Computed values

amorphous Al2O3 with 7.2 OH per nm², surface Al atom (bonded to 6 O; 3.5 Å below the adsorbate-free surface's top heavy atom) beside intact adsorbed CH2, coverage 0.90 per nm² by PBEsol ΔSCF on r²SCAN+rVV10 geometries (remark: one small patch, and a learned potential made the glass; the surface is metastable, as it has a lower form; at best metastable, as a reacted form is lower; a bond of the surface opens) -> core-level Al 2p3/2 binding-energy shift (relative to the substrate's own line) -0.02 eV
bare NiAl(110), surface Al atom (bonded to 6 Ni and 4 Al, and to C of the adsorbate; 0.1 Å above the adsorbate-free surface's top heavy atom; one of 2 alike) beside intact adsorbed thiophene, coverage 1.08 per nm² by RPBE ΔSCF on r²SCAN+rVV10 geometries (remark: its lab check passed, but had no case like this) -> core-level Al 2p3/2 binding-energy shift (relative to the substrate's own line) 0.06 eV